{"compound": "RbNaZn2Sb2", "space_group": "P-3m1", "method": "PET-OMat-S (machine-learned potential)", "remark": "without LO-TO splitting", "top optical phonon [cm⁻¹]": 192}
{"compound": "BaCaZn2Ge2", "space_group": "P-3m1", "method": "DFT (PBEsol)", "remark": "without LO-TO splitting", "top optical phonon [cm⁻¹]": 217}
{"compound": "Ba2WO5", "space_group": "Pnma", "system": "ε_[100] = +3.6%, uniaxial", "method": "DFT (PBEsol)", "remark": "without LO-TO splitting", "top optical phonon [cm⁻¹]": 826}
{"compound": "Rb2MgI4", "space_group": "I4/mmm", "method": "BLYP", "remark": "without LO-TO splitting", "top optical phonon [cm⁻¹]": 168}
{"compound": "Al5PAsSb3", "space_group": "Imm2", "system": "at 1 GPa", "method": "DFT (PBEsol)", "remark": "without LO-TO splitting", "top optical phonon [cm⁻¹]": 391}
{"compound": "Ca2MgPd2", "space_group": "Immm", "system": "+1.6% (001) biaxial strain", "method": "DFT (PBEsol)", "remark": "without LO-TO splitting", "top optical phonon [cm⁻¹]": 268}
{"compound": "MgZnSSe", "space_group": "P-4m2", "system": "+1% (001) biaxial strain", "method": "r2SCAN+D4", "remark": "without LO-TO splitting", "top optical phonon [cm⁻¹]": 382}
{"compound": "Rb2ZrCl2Br4", "space_group": "C2/m", "method": "DFT (PBEsol)", "remark": "without LO-TO splitting", "top optical phonon [cm⁻¹]": 305}